Calculated properties

At the PBEsol on HSE06 geometries level, a Mo-on-Ge substitution in rutile germanium oxide (P4₂/mnm) (charge +1, spin 1/2, about D2h symmetry, nucleus: Ge with 6 O at 1.85 to 1.92 Å, 2.94 Å from the atom with the most spin, mean of 2 alike) shows an atomic spin population (Voronoi partitioning) of 0.021 electrons.

At the r2SCAN level, Asᵢ diffusion in diamond (carbon) (path: the lowest for long-range travel, charge -1) (remark: a change of spin could lower the barrier; a rival form or path lies close; this method missed its lab check) shows a lowest principal component of the activation elastic dipole tensor, transition state minus the orientation average of the ground state (positive if the crystal expands) of -24.7 eV, an intermediate principal value of the saddle-point elastic dipole tensor relative to the orientation-averaged ground state (positive = expansive) of -18.2 eV and a largest eigenvalue of ΔP_ij = P_ij(saddle) − ⟨P_ij(ground state)⟩ averaged over orientations (positive for lattice expansion) of 60.0 eV.

According to r2SCAN, nickel on the indium site at the undissociated screw dislocation in cubic indium monophosphide (F4̄3m) (Burgers vector 1/2⟨110⟩, line along ⟨110⟩, core structure: glide set, reconstructed with a double period, one defect per 16.7 Å of line) has a nearest-neighbor distance of Ni in bulk, q = -1 of 2.32 Å, a Löwdin charge of Ni in the bulk, charge state -1 of 0.86 e and a Hirshfeld moment on the Ni atom in the bulk crystal (q = -1) of 1.29 Bohr magnetons.

At the r2SCAN ΔSCF on r2SCAN+rVV10 geometries level, a C atom (in C5H7O2; bonded to O and 2 C; one of 2 alike) of reacted acetylacetone (enol) (split into C5H7O2 (on Al) and H (on O)) on bare α-Al₂O₃ (11̄02) substrate (coverage 0.82 × 10¹⁴ cm⁻²) (remark: not checked against measurements; other products may be lower; less sure, as electrons probably drifted into a level that the hole pulls down) shows a ΔE_B(C 1s) relative to C bonded to O and 2 C in the free Hacac molecule, C–O 1.25 Å, C–C 1.43–1.50 Å of -0.57 eV and a final-state (screening) part of the C 1s shift (relative to C bonded to O and 2 C in gaseous Hacac, C-O 1.25 Å, C-C 1.43 to 1.50 Å) of -1.16 eV.

According to transition-state theory with Eckart tunneling on PW6B95-D3(BJ)//ωB97X-D3(BJ), the vapor-phase conversion of Al(CH₃)₃ and CF₃ into Al(CH₂)(CH₃)₂ and CHF₃ by an abstraction mechanism has a base-10 logarithm of the limiting high-pressure rate constant k_∞ in cm³ molecule⁻¹ s⁻¹ at 100 °C of -17.5, a base-10 logarithm of the limiting high-pressure rate constant k_∞ in cm³ molecule⁻¹ s⁻¹ at 200 °C of -16.9, a base-10 logarithm of the limiting high-pressure rate constant k_∞ in cm³ molecule⁻¹ s⁻¹ at 300 °C of -16.5 and a base-10 logarithm of the limiting high-pressure rate constant k_∞ in cm³ molecule⁻¹ s⁻¹ at 400 °C of -16.1.

At the RPBE on rescaled r2SCAN geometries level, an added hydrogen atom in amorphous W₄N (one simulated sample, most stable site, local environment of W at 1.88, 1.94 and 1.96 Å, neglecting zero-point motion) (remark: not checked against measurements; a learned potential made the glass) shows an energy change per atom on dissolving from H₂ gas into the most stable site of -0.10 eV.

According to HSE06-D3(BJ)//r2SCAN+rVV10, the reaction H(g) + H* → H2(g) (abstraction by a radical) at a surface Si atom at a step's edge on vicinal 4H-SiC(0001̄) surface with bilayer steps and H termination (A = 2.62 nm² per surface cell) (remark: not checked against measurements) has a reaction energy excluding product desorption (separated reactants to adsorbed products) of -0.70 eV and a product desorption energy of 0.09 eV.

At the transition-state theory with Eckart tunneling on r2SCAN-D4//ωB97X-D3(BJ) level, the gas-phase abstraction Ir(EtCp)(CO)2 + H → Ir(cyclo[C(CHCH3)CHCHCHCH])(CO)2 + H2 (remark: not checked against measurements) shows a base-10 logarithm of the limiting high-pressure rate constant k_∞ in cm³ molecule⁻¹ s⁻¹ at 100 °C of -10.5, a base-10 logarithm of the limiting high-pressure rate constant k_∞ in cm³ molecule⁻¹ s⁻¹ at 200 °C of -10.5, a base-10 logarithm of the limiting high-pressure rate constant k_∞ in cm³ molecule⁻¹ s⁻¹ at 300 °C of -10.5 and a base-10 logarithm of the limiting high-pressure rate constant k_∞ in cm³ molecule⁻¹ s⁻¹ at 400 °C of -10.5.

According to PBEsol, an fcc Cu bicrystal with substitutional Ge at its Σ5 (310)[001] symmetric tilt boundary (GB doped with 1 Ge per 0.20 nm², tension along z (GB normal) at 0 K, ε_xx = ε_yy = 0, 40-site bicrystal, min. width 3.6 Å, inter-GB distance 12 Å, ε_zz referred to the undoped bicrystal length, σ_zz > 0 for tension) has a normal stress under 0% tensile strain of -2.1 GPa, a normal stress under 3% tensile strain of 3.7 GPa, a normal stress under 6% tensile strain of 8.3 GPa, a normal stress under 9% tensile strain of 11.8 GPa, a normal stress under 12% tensile strain of 14.2 GPa and a normal stress under 15% tensile strain of 14.8 GPa.

At the DD-PBE0 on HSE06 geometries level, Tc on Zr's site in monoclinic ZrO2 (P21/c) (charge -1, spin 1, about C1 symmetry, nucleus: Zr with 7 O at 2.06 to 2.28 Å, 3.34 Å from the atom with the most spin) (remark: not checked against measurements) shows a C_Q(⁹¹Zr) of -27.7 MHz.

According to rev-vdW-DF2, the dissociation of adsorbed CH₃CH(CH₃)OH into adsorbed CH₃CH(CH₂)OH and H on Ir(111) with 1.9 preadsorbed Cp ligands per nm² (in-plane cell area 1.61 nm²) (remark: this method missed its lab check on clean surfaces' barriers; the layer has a lower arrangement that the search missed) has an E_TS − E_IS, with the adsorbed reactant as initial state of 0.79 eV and a transition-state energy relative to the gas-phase reactant of 0.11 eV.

At the rev-vdW-DF2 level, Al(CH3CH(CH2)CH3)3 adsorbed on Al-terminated RuAl(100) precovered with 13.6 O per nm² (in-plane cell area 1.61 nm²) (remark: the surface itself rearranges; the layer rearranges into a lower form than its reference; an adsorbed state may be short-lived; the search may have missed a lower arrangement of the layer; may include a further rebuilding of the surface) shows a length of the longest Al-C bond within the adsorbed species of 2.07 Å and a longest intra-adsorbate C-C bond length of 1.55 Å.